DFT results

A neutral In vacancy (site 4 of 4) in In4GaAs5 (Cm) (30-atom cell) was studied in PBEsol+D3(BJ) (remark: doubtful: the moment doesn't fit the electron count, so bands are partly filled on this k-mesh), where its net spin moment of the cell equals 0.891 μB and its largest spin moment on one atom equals 0.367 μB.
Within DFT (r2SCAN), Hf(Sc) in NaScP2S6 (#43) (1 in 4) is found to have a lattice constant a of 8.225 Å, a lattice constant b of 11.26 Å, a lattice constant c of 21.86 Å, a mean distance from the doped site to its 6 nearest neighbours of 2.583 Å and a change in volume per atom of -0.311 %.
Within DFT-PBEsol, the (100) surface of IrSbS (Pca21) (6.0 Å film) is found to have a surface energy of 1.24 J/m2.
Within HISS, a (10-11) slab of Cr8Ru5 intermetallic (about 8 Å thick, with Mo for the outermost Cr) is found to have a computed band gap of 0.00 eV.